Calculated properties

| Formula | System | Method | Remark | Result |
|---|---|---|---|---|
| anatase TiO2(001) hydroxylated to 4.7 terminal OH groups/nm² | Si atom (in C3H9Si; bonded to 3 C, and to O of the surface) of the adsorbed product of the step O-H* + SiMe3(NMe2) → O-SiMe3* + HNMe2, adsorption density 0.78 nm⁻² | r2SCAN+rVV10 | the real surface's full reconstruction is left out; the product may have lower forms | d_Si-C 1.86 angstrom; r(Si_ads–O_surf) 1.69 angstrom; height above the topmost non-hydrogen atom of the adsorbate-free surface 1.7 angstrom |
| the gas-phase dissociative electron attachment e⁻ + PtF4 → PtF3⁻ + F | - | CCSD(T)//ωB97X-D3(BJ) | not checked against measurements | thermochemical threshold E_th(0 K) -0.99 eV |
| amorphous InGaZnO4 of low density (5.53 g/cm³) | O atom (of a hydroxyl; neighbours Ga at 1.86 Å (which has 4 O), Ga at 1.90 Å (4 O); H at 1.033 Å; 1.03 Å from the defect) at interstitial H (charge +1; as a hydroxyl; nearest metals Ga at 2.3 Å, Ga at 2.3 Å, Zn at 2.5 Å, In at 2.9 Å and In at 3.0 Å), 1 eV broadening, energy scale calibrated to ZnO's measured peak | r2SCAN with half a core hole | not checked against measurements; a learned potential made the glass; includes a lasting rearrangement of the glass | maximum cross-section σ_max of the 1st of 2 O K-edge absorption peaks 1.06 Mb; O K-edge XAS peak cross-section (peak 2 of 2) 1.65 Mb |
| antipolar orthorhombic (Pbca) ZrO2 doped with 3.12 cat.% Sn | zero stress, one Zr31SnO64 special quasirandom structure (SQS) | r2SCAN+rVV10 | - | average Bader charge of Sn 2.60 e; average Bader charge of Zr 2.69 e; average Bader charge of O -1.34 e |
| F at the 52.2° Σ75 (3 -4 0)/(2 -11 10) asymmetric GB in bcc Mo | lowest-energy configuration from the search, coverage 5.37 nm⁻² | r2SCAN | not checked against measurements; the solute changed the boundary's structure; a lower structure may exist | E_seg relative to the most stable site in bulk Mo, averaged per solute atom (negative if bound) -3.65 eV |
| adsorbed CH on the (10-11) surface of ruthenium | supercell area of 0.93 nm² | r2SCAN+rVV10//rev-vdW-DF2 | - | ΔE_f per adsorbate at 1.1 nm^-2 vs. CH4(g) and H2(g), mean -0.06 eV; ΔE_f per adsorbate at 4.3 nm^-2 vs. CH4(g) and H2(g), mean 0.07 eV; ΔE_f per adsorbate at 7.6 nm^-2 vs. CH4(g) and H2(g), mean 0.34 eV; ΔE_f per adsorbate at 9.7 nm^-2 vs. CH4(g) and H2(g), mean 0.46 eV; ΔE_f per adsorbate at 11.9 nm^-2 vs. CH4(g) and H2(g), mean 0.60 eV; ΔE_f per adsorbate at 15.1 nm^-2 vs. CH4(g) and H2(g), mean 0.86 eV |
| Cu-terminated θ-CuAl2(211) with a flat, clean surface | slab cut with (Al) as the second layer, 0.21 Å beneath the top one, primitive surface mesh | r2SCAN | - | relaxation of the surface layer spacing d_12 (positive if it expands) 81.5 % |
| (101)-oriented α-cristobalite SiO2 with a single-silanol surface concentration of 4.9 × 10¹⁴ cm⁻² | Cl atom (in Cl3H2HfO3Si; bonded to Si; one of 3 alike) of the adsorbed product of the step Hf-O-H* + SiCl4 → Hf-O-SiCl3* + HCl (earlier: HfCl4 binds at O-H and loses Cl as HCl, then H2O replaces the grafted group's Cl with OH, releasing HCl (three times)), adsorption density 0.61 nm⁻² | PBEsol ΔSCF on r2SCAN+rVV10 geometries | its lab check passed, but had no case like this; the product may have lower forms | E_B(Cl 2p3/2) (adsorbate-free surface E_vac = 0, calibrated to one experimental line) 205.62 eV |